formula  symmetry  case  theory  longest distance from Pd to its first shell of neighbours [Å]  mean transverse strain [%]
monoclinic CaHfPd4P4  C2/m  +1% uniaxial strain along [010]  GGA-PBE  3.049  -0.451